Simulation summary

r2SCAN+rVV10+SOC gives Zr2WMo3 (R-3m) an electronic DOS in a window of about ±0.2 eV centered on the Fermi energy of 0.498 states/eV per atom. LDA gives TaAu4 (I4/m) an electronic DOS in a window of about ±0.2 eV centered on the Fermi energy of 0.733 states/eV per atom. WC gives Sc₄ZrC₄ (I4/m, tetragonal) an electronic DOS in a window of about ±0.2 eV centered on the Fermi energy of 0.675 states/eV per atom. r2SCAN+SOC gives Pd₅AuIn₂ (I4/mmm, tetragonal) (remark: doubtful: the average over energy may be far from the value at the Fermi level itself, and can even change the other way) an electronic DOS in a window of about ±0.2 eV centered on the Fermi energy of 0.430 states/eV per atom. r2SCAN predicts that Pt3Ni2In (P4/mmm) has an electronic DOS in a window of about ±0.2 eV centered on the Fermi energy of 0.779 states/eV per atom, a spin polarisation of the electronic states near the Fermi level of -66.10 %, a G_VRH of 46.16 GPa, an aggregate Young's modulus Y (VRH) of 128.7 GPa, a C11 of 243.3 GPa and a C12 of 180.3 GPa. rMS-RPBEl gives V3Hg (Pm-3n) an electronic DOS in a window of about ±0.2 eV centered on the Fermi energy of 1.020 states/eV per atom, a spin polarisation of the electronic states near the Fermi level of -10.32 % and a maximum site-projected spin moment of 0.634 μ_B. HSE06 gives La3NiAl5 (P-62m) an electronic DOS in a window of about ±0.2 eV centered on the Fermi energy of 0.381 states/eV per atom, a G_VRH of 43.01 GPa, an aggregate Young's modulus Y (VRH) of 106.6 GPa, a C11 of 109.1 GPa, a C12 of 41.75 GPa and a C13 of 50.84 GPa. WC predicts that CuGeTe (Pmn2₁, orthorhombic) has an electronic DOS in a window of about ±0.2 eV centered on the Fermi energy of 0.474 states/eV per atom. HSE06 gives PdSn (P63/mmc) an electronic DOS in a window of about ±0.2 eV centered on the Fermi energy of 0.340 states/eV per atom and a mean carrier speed at the Fermi energy of 10.51 10⁵ m/s. r2SCAN predicts that BaSrFe2C6 (Fm-3m) (on the lattice of BaSrFe2O6) has an electronic DOS in a window of about ±0.2 eV centered on the Fermi energy of 0.623 states/eV per atom, a spin polarisation of the electronic states near the Fermi level of 68.65 % and a maximum site-projected spin moment of 1.426 μ_B. r2SCAN+rVV10 gives Ti₄WRu₃ (P4/mmm, tetragonal) (constrained to the Ti₄WCo₃ lattice) (remark: doubtful) an electronic DOS in a window of about ±0.2 eV centered on the Fermi energy of 0.499 states/eV per atom. r2SCAN predicts that Cu2Ga3 (P-3m1) (on the lattice of Cu2Al3) has an electronic DOS in a window of about ±0.2 eV centered on the Fermi energy of 0.336 states/eV per atom. HSE06 gives MoCu₂Al (P4/mmm, tetragonal) an electronic DOS in a window of about ±0.2 eV centered on the Fermi energy of 0.337 states/eV per atom and a mean carrier speed at the Fermi energy of 5.053 10⁵ m/s. LDA gives ZrVInC (P-3m1, trigonal) an electronic DOS in a window of about ±0.2 eV centered on the Fermi energy of 0.593 states/eV per atom. AM05 predicts that Ni₅Pd (R32, rhombohedral) has an electronic DOS in a window of about ±0.2 eV centered on the Fermi energy of 1.971 states/eV per atom, a spin polarisation of the electronic states near the Fermi level of -83.47 % and a maximum site-projected spin moment of 0.683 μ_B. r2SCAN-L predicts that ordered Ga₀.₈₇₅Al₀.₁₂₅ (Fm-3m, cubic) has an electronic DOS in a window of about ±0.2 eV centered on the Fermi energy of 0.401 states/eV per atom. PBEsol predicts that AlBr₂I (P6₃/mmc, hexagonal) has an electronic DOS in a window of about ±0.2 eV centered on the Fermi energy of 0.732 states/eV per atom. HSE06 gives NdNi₄Cd (F-43m, cubic) an electronic DOS in a window of about ±0.2 eV centered on the Fermi energy of 0.293 states/eV per atom, a spin polarisation of the electronic states near the Fermi level of 25.35 % and a maximum site-projected spin moment of 3.000 μ_B. AM05+SOC gives ScTiRuFe (F-43m, cubic) an electronic DOS in a window of about ±0.2 eV centered on the Fermi energy of 0.877 states/eV per atom, a maximum site-projected spin moment of 0.418 μ_B and a largest single-atom μ_orb (magnitude) of 0.029 μ_B. HSE06 predicts that Hf₃N₂ (R-3m, rhombohedral) (constrained to the Ti₃N₂ lattice) has an electronic DOS in a window of about ±0.2 eV centered on the Fermi energy of 0.235 states/eV per atom. r2SCAN predicts that hexagonal Ni₃Sn (+1.6% (0001) biaxial strain, out-of-plane dimension fixed) has an electronic DOS in a window of about ±0.2 eV centered on the Fermi energy of 0.608 states/eV per atom, an E_strained − E_unstrained of 8.178 meV/atom and an average in-plane stress (σ_xx + σ_yy)/2 (tensile > 0) of 6.198 GPa. r2SCAN+SOC predicts that MnAgZnIn (P4mm) (remark: doubtful) has an electronic DOS in a window of about ±0.2 eV centered on the Fermi energy of 0.396 states/eV per atom. SCAN predicts that Ta₄SbC₂As (P-6m2, hexagonal) has an electronic DOS in a window of about ±0.2 eV centered on the Fermi energy of 0.378 states/eV per atom. LDA gives Ti₃Pt₂CoAl₃ (P-62m, hexagonal) an electronic DOS in a window of about ±0.2 eV centered on the Fermi energy of 0.614 states/eV per atom. PBEsol+SOC gives Gd₃ScS (Pm-3m, cubic) an electronic DOS in a window of about ±0.2 eV centered on the Fermi energy of 1.758 states/eV per atom, a maximum site-projected spin moment of 6.849 μ_B and a largest single-atom μ_orb (magnitude) of 0.063 μ_B. HSE06 predicts that Nb2VZn (P4/mmm) has an electronic DOS in a window of about ±0.2 eV centered on the Fermi energy of 0.684 states/eV per atom and a mean carrier speed at the Fermi energy of 3.743 10⁵ m/s. PBEsol gives SrFe₂Sb₂ (P-3m1, trigonal) (constrained to the SrMn₂Sb₂ lattice) an electronic DOS in a window of about ±0.2 eV centered on the Fermi energy of 0.752 states/eV per atom, a spin polarisation of the electronic states near the Fermi level of -30.81 % and a maximum site-projected spin moment of 2.604 μ_B. HISS gives MgYCu₂ (P6₃/mmc, hexagonal) an electronic DOS in a window of about ±0.2 eV centered on the Fermi energy of 0.646 states/eV per atom. WC predicts that CuSn₂ (Fm-3m, cubic) (remark: doubtful) has an electronic DOS in a window of about ±0.2 eV centered on the Fermi energy of 0.501 states/eV per atom and a mean carrier speed at the Fermi energy of 10.74 10⁵ m/s. LDA gives Sc3VRu4 (P4/mmm) an electronic DOS in a window of about ±0.2 eV centered on the Fermi energy of 0.493 states/eV per atom. LDA gives Pt₃SSe₂Te₃ (P3m1, trigonal) (+3% uniaxial strain parallel to [1-100]) (remark: doubtful) an electronic DOS in a window of about ±0.2 eV centered on the Fermi energy of 0.351 states/eV per atom. r2SCAN+D3(BJ) predicts that L12 Pt3In (Pm-3m) (-0.8% biaxial strain in the (111) plane) has an electronic DOS in a window of about ±0.2 eV centered on the Fermi energy of 0.692 states/eV per atom, a mean carrier speed at the Fermi energy of 4.306 10⁵ m/s, an E_strained − E_unstrained of 2.342 meV/atom and an average in-plane stress (σ_xx + σ_yy)/2 (tensile > 0) of -3.100 GPa.